We ran SOGGA11-X on AgGaPH in P3m1 (on the lattice of KGaPH) and found that its theoretical band gap is 3.09 eV.
When Cs3TaSe2Po2 in Fmm2 is calculated with r2SCAN meta-GGA, the theoretical band gap is 1.96 eV.
We ran BEEF-vdW on Ag$_2$CuSbSe$_4$ in I-42m and found that its theoretical band gap is 0.00 eV.
We ran DD-r2SCANH on Pb2Cd2SeTe3 in Pm and found that its theoretical band gap is 1.51 eV.
We ran HSE06 hybrid DFT on Ag6TaNbS8 in P-4m2 and found that its theoretical band gap is 2.65 eV.
We ran SCAN+rVV10 on Ba$_3$MgTe$_4$ in Pm-3m and found that its theoretical band gap is 0.20 eV.
We ran HSE06+D3(BJ) on In2Ga2Se3Te in Cm and found that its theoretical band gap is 1.17 eV.
We ran TM on Be$_4$CdTe$_5$ in I-4m2 and found that its theoretical band gap is 1.73 eV.